Q: What does HSE06 on r²SCAN+rVV10 geometries give for wurtzite GaN doped with 4.17% Yb on the cation sites (zero external stress, single Ga46Yb2N48 SQS cell, lowest-lying free (unconstrained) switching path found, 48-f.u. cell) (remark: not checked against measurements)?
A: The ΔEsw (switching barrier) is 104.5 meV per formula unit.

Task: estimate the r2SCAN meta-GGA result for polar orthorhombic (Pca21) ZrO2 ((001) film at 0% biaxial strain, uniform polarization reversal with the polar and spacer layers swapping roles) (remark: not checked against measurements).
Answer: ΔEsw (switching barrier) 42.4 meV per formula unit and spontaneous polarization Ps (half the switched charge along c) 51.7 μC cm⁻²

Q: What does r²SCAN+rVV10 give for wurtzite ZnO with Mg on 16.7% of the cation sites (stress-free, one quasi-random Zn40Mg8O48 cell, lowest unconstrained path found for polarization reversal in 48 formula units) (remark: not checked against measurements)?
A: The ΔEsw (switching barrier) is 62.5 meV per formula unit.

Q: What does DFT (PBEsol) give for polar orthorhombic ZrO2 (space group Pca2_1) with 3.12% of the cations replaced by La and 1.56% of the anions replaced by F (zero external stress, single Zr31LaO63F SQS cell, lowest-lying free (unconstrained) switching path found, 32-f.u. cell) (remark: not checked against measurements; its saddle is one of uniform reversal)?
A: The ΔEsw (switching barrier) is 35.9 meV per formula unit.

Q: What does DFT (PBEsol) give for vacancy-compensated Pb-doped Pca2₁ ZrO2, Pb on 3.12% of cation sites and vacancies on 1.56% of O sites (0 GPa, one Zr31PbO63 quasirandom supercell, spatially uniform +P to −P switching, tetragonal pathway) (remark: not checked against measurements)?
A: The ΔEsw (switching barrier) is 43.8 meV per formula unit, the energy difference between the reversed and initial states at fixed dopant positions is 35.0 meV per formula unit and the spontaneous polarization Ps (half the switched charge along c) is 48.5 μC cm⁻².

Q: What does r²SCAN+rVV10 give for Pca2₁ HfO2 with 6.25% Ti on the cation sites ((111) film under -3% biaxial strain, one quasirandom Hf30Ti2O64 supercell, lowest of the unconstrained polarization-reversal paths found, 32 f.u. reversed) (remark: not checked against measurements; the path passes a structure below both polar states)?
A: The ΔEsw (switching barrier) is 16.7 meV per formula unit.

Q: What does DFT-LDA give for Pca2₁ ZrO2 with 6.25% Sn on the cation sites (σ = 0, Zr30Sn2O64 SQS (one configuration), homogeneous P reversal through Pbcm, O anions traversing the metal planes) (remark: not checked against measurements)?
A: The ΔEsw (switching barrier) is 130.1 meV per formula unit, the energy difference between the reversed and initial states at fixed dopant positions is 0.2 meV per formula unit and the spontaneous polarization Ps (half the switched charge along c) is 67.6 μC cm⁻².

Q: What does r²SCAN+rVV10 give for wurtzite GaN doped with 33.3% In on the cation sites ((0001) film, +3% biaxial strain, Ga32In16N48 SQS cell, homogeneous polarization switching via the h-BN-like structure) (remark: not checked against measurements)?
A: The ΔEsw (switching barrier) is 379.2 meV per formula unit, the energy difference between the reversed and initial states at fixed dopant positions is 0.2 meV per formula unit and the spontaneous polarization Ps (half the switched charge along c) is 112.5 μC cm⁻².

Task: estimate the r²SCAN+rVV10 result for vacancy-compensated Ca-doped Pca2₁ ZrO2, Ca on 3.12% of cation sites and vacancies on 1.56% of O sites (biaxially strained (-1%) (111) film, single Zr31CaO63 SQS, coherent polarization reversal by exchange of the polar and nonpolar spacer layers) (remark: not checked against measurements).
Answer: ΔEsw (switching barrier) 42.7 meV per formula unit, energy difference between the reversed and initial states at fixed dopant positions 23.1 meV per formula unit, spontaneous polarization Ps (half the switched charge along c) 50.9 μC cm⁻² and projection of the spontaneous electric polarisation onto the film normal 30.0 μC cm⁻²

Task: estimate the DFT-LDA result for vacancy-compensated Gd-doped Pca2₁ ZrO2, Gd on 6.25% of cation sites and vacancies on 1.56% of O sites ((111) thin film, in-plane biaxial strain +2%, one Zr30Gd2O63 quasirandom supercell, homogeneous ferroelectric switching along the Pbcm path in which O²⁻ penetrates the cation planes) (remark: not checked against measurements).
Answer: ΔEsw (switching barrier) 161.8 meV per formula unit, energy difference between the reversed and initial states at fixed dopant positions -0.4 meV per formula unit and spontaneous polarization Ps (half the switched charge along c) 72.9 μC cm⁻²

Q: What does DFT (PBEsol) give for wurtzite GaN with Ge on 6.25% of the cation sites and compensating vacancies on 2.08% of the cation sites (stress-free, one quasi-random Ga44Ge3N48 cell, uniform polarization reversal through the layered hexagonal structure) (remark: not checked against measurements)?
A: The ΔEsw (switching barrier) is 430.0 meV per formula unit, the energy difference between the reversed and initial states at fixed dopant positions is -0.1 meV per formula unit and the spontaneous polarization Ps (half the switched charge along c) is 134.3 μC cm⁻².

Task: estimate the DFT (PBEsol) result for HfO2, polar orthorhombic phase (Pca21) ((111) film, -2% biaxial strain, lowest-barrier unconstrained switching path found, 32 f.u.) (remark: not checked against measurements).
Answer: ΔEsw (switching barrier) 27.0 meV per formula unit

Q: What does r²SCAN+rVV10 give for polar orthorhombic (Pca21) Hf0.5Zr0.5O2 with Nb on 12.5% of the cation sites and N on 6.25% of the anion sites (stress-free, one quasi-random Hf14Zr14Nb4O60N4 cell, uniform polarization reversal through the tetragonal structure) (remark: not checked against measurements; the tetragonal structure is distorted)?
A: The ΔEsw (switching barrier) is 56.8 meV per formula unit, the energy difference between the reversed and initial states at fixed dopant positions is -1.8 meV per formula unit and the spontaneous polarization Ps (half the switched charge along c) is 54.4 μC cm⁻².

Task: estimate the r²SCAN+rVV10 result for vacancy-compensated Sr-doped Pca2₁ ZrO2, Sr on 3.12% of cation sites and vacancies on 1.56% of O sites ((111)-oriented film at 0% epitaxial strain, biaxial, one Zr31SrO63 special quasirandom structure, uniform switching through the t-phase) (remark: not checked against measurements).
Answer: ΔEsw (switching barrier) 39.7 meV per formula unit, energy difference between the reversed and initial states at fixed dopant positions 26.3 meV per formula unit, spontaneous polarization Ps (half the switched charge along c) 48.3 μC cm⁻² and projection of the spontaneous electric polarisation onto the film normal 28.1 μC cm⁻²

Q: What does r2SCAN meta-GGA give for wurtzite GaN doped with 25% Yb on the cation sites (zero external stress, single Ga36Yb12N48 SQS cell, lowest-lying free (unconstrained) switching path found, 48-f.u. cell) (remark: not checked against measurements)?
A: The ΔEsw (switching barrier) is 79.6 meV per formula unit.

Task: estimate the r²SCAN+rVV10 result for vacancy-compensated Y-doped Pca2₁ Hf0.5Zr0.5O2, Y on 6.25% of cation sites and vacancies on 1.56% of O sites ((001)-oriented film at +1% epitaxial strain, biaxial, one Hf15Zr15Y2O63 special quasirandom structure, uniform switching through the t-phase) (remark: not checked against measurements; the tetragonal structure is no minimum here, so the path may pass by others).
Answer: ΔEsw (switching barrier) 50.1 meV per formula unit, energy difference between the reversed and initial states at fixed dopant positions 15.6 meV per formula unit and spontaneous polarization Ps (half the switched charge along c) 45.5 μC cm⁻²